According to MACE-MPA-0 (machine-learned potential), orthorhombic Na2O2Zn (space group Ibam, #72) has a lowest optical phonon at the zone centre (negative if imaginary) of -65.25 cm⁻¹.